| Formula | Space group | Functional | Formation energy [eV per atom] |
|---|---|---|---|
| Hf2NS2 | R-3m | r2SCAN+rVV10 | -1.79 |